The band of the O-H stretch of weakly hydrogen-bonded OH bonded to Si (the higher in wavenumber of 2 such; 2 modes per cell) at the reacting site before the step O-SiMe3* + SiCl4 → O-SiCl3* + SiMe3Cl (earlier: SiMe3(NMe2) binds at O-H and loses NMe2 as HNMe2) on hydroxylated α-cristobalite SiO2(101) (single silanols, 4.9 OH/nm²) (1.6 nm² surface cell) was studied in r²SCAN+rVV10 (remark: such values missed their lab check in r2SCAN+rVV10), where its lower end of the band's harmonic frequency range equals 3742 1/cm and its highest harmonic frequency in the band equals 3760 1/cm.